Calculated properties

| Crystal | Space group | Case | Theory | Result |
|---|---|---|---|---|
| monoclinic Fe2K2O5Rb4 | No. 8 | - | DFT (PBEsol) | lattice constant a 6.928 Å; lattice constant b 11.45 Å; lattice constant c 6.830 Å |
| orthorhombic Co3GeNi3Si5 | No. 25 | - | DFT (r2SCAN) | lattice constant a 2.885 Å; lattice constant b 3.339 Å; lattice constant c 14.19 Å; density 6.875 g/cm³; mean distance to the nearest neighbour 2.329 Å; mean distance from Co to its 6 nearest neighbours 2.365 Å |
| trigonal CoGeTi | No. 157 | Bi substitutional on Co, substituted fraction x = 1/9 | DFT (PBEsol) | lattice constant a 6.219 Å; lattice constant c 3.671 Å; mean distance from the doped site to its 12 nearest neighbours 2.836 Å; change in volume per atom 4.868 % |
| orthorhombic Mg2O3V | No. 71 | - | DFT (r2SCAN) | lattice constant a 2.960 Å; lattice constant b 4.251 Å; lattice constant c 9.061 Å |
| Ni5Al2In | Cmmm | - | DFT (r2SCAN) | lattice constant a 6.908 Å; lattice constant b 7.614 Å; lattice constant c 3.730 Å; density 7.826 g/cm³; mean distance to the nearest neighbour 2.468 Å; mean distance from Al to its 12 nearest neighbours 2.600 Å |
| triclinic HfS4Se4Sn3 | No. 1 | Cl substitutional on S (site 1 of 3), substituted fraction x = 1/12 | r²SCAN+D3(BJ) | lattice constant a 6.524 Å; lattice constant b 7.204 Å; lattice constant c 7.186 Å; mean distance from the doped site to its 3 nearest neighbours 2.807 Å; change in volume per atom 1.140 % |
| orthorhombic tantalum pentoxide | No. 59 | - | hybrid DFT (HSE06) | lattice constant a 3.834 Å; lattice constant b 12.98 Å; lattice constant c 3.871 Å |
| monoclinic Pt3SSe7Ti | No. 8 | - | r²SCAN+D3(BJ) | lattice constant a 23.36 Å; lattice constant b 3.651 Å; lattice constant c 6.242 Å |